DFT results

1. atomic nitrogen incorporated interstitially just below the Si-terminated (021) facet of ZrSi2, axes c < a < b, the most weakly bound atom of an adsorbed layer of 4.9 N atoms/nm² (3 per cell), with the others left on the surface, most stable site 2.58 to 5.16 Å deep: rev-vdW-DF2 vibrational frequency of N in the fixed host (lowest of three modes) 329 cm⁻¹, vibrational frequency of N in the fixed host (middle of three modes) 583 cm⁻¹, vibrational frequency of N in the fixed host (highest of three modes) 740 cm⁻¹
2. subsurface N interstitial in Si-terminated RhSi(011) with the MnP structure, lattice parameters b < a < c, adsorbed N at 5.1 atoms/nm² (4 per cell), the weakest-bound one placed in its lowest-energy site up to 2.15 Å deep, others left on the surface: rev-vdW-DF2 vibrational frequency of N in the fixed host (lowest of three modes) 368 cm⁻¹, vibrational frequency of N in the fixed host (middle of three modes) 572 cm⁻¹, vibrational frequency of N in the fixed host (highest of three modes) 727 cm⁻¹